Calculated properties

compound; symmetry; case; theory; result; measured
MgAl2GeN4; I-4; -; AM05; mean electron effective mass 0.25 m_e; -
ScGaAlN3; I4mm; -1.6% uniaxial strain along [001]; PBEsol; "energy relative to the unstrained cell 2.386 meV/atom; uniaxial stress, positive in tension -4.847 GPa"; -
KRbSnZn; #11; biaxial ε∥ = +3.6%, (001) plane; r2SCAN; calculated smallest direct gap 0.811 eV; -
Ag9Li; #123; -; r2SCAN; "density 9.539 g/cm³; mean distance to the nearest neighbour 2.855 Å; lattice constant a 2.877 Å; lattice constant c 20.57 Å; mean distance from the Li site to its 12 nearest neighbours 2.829 Å"; -
CoLaNiSe6Y; #146; -; r2SCAN; volume 20.8 Å³/atom; -
Sn2GeC5; Pm; -; PBEsol; lowest optical phonon at the zone centre (negative if imaginary) 46.60 cm⁻¹; -
Br4F4KRb3; #38; -; PBEsol; formation energy -1.89 eV/atom; -
Mo3Al; Cmcm; -; PBEsol; bulk modulus 225 GPa; -
tetragonal perovskite HfO3Sr; -; biaxial ε∥ = +0.75%, (110) plane; HSE06; calculated band gap 5.59 eV; unstrained HfO3Sr (cubic perovskite, Pm-3m): band gap 6.1 eV
PbSe3Ti; #99; -; PBEsol; density of states within about 0.2 eV of the Fermi level 0.144 states/eV per atom; -
GeSn4C; Cm; at 4.5 GPa; r2SCAN; volume 24.2 Å³/atom; -
Al4SnO8; C2/m; -; r2SCAN; mean electron effective mass 0.43 m_e; -
AuCu4Sn; #216; -; MS1; volume 13.8 Å³/atom; -
BeSe2Te2Zn3; #25; -; PET-OMat-S+D3(BJ) (machine-learned potential); bulk modulus 58 GPa; -
SnTa3; #223; under uniaxial strain of -1% in the [111] direction; r2SCAN-L; density of states within about 0.2 eV of the Fermi level 1.150 states/eV per atom; -
rock-salt CHf; #225; under uniaxial strain of +1.5% in the [110] direction; OFR2; volume 12.4 Å³/atom; -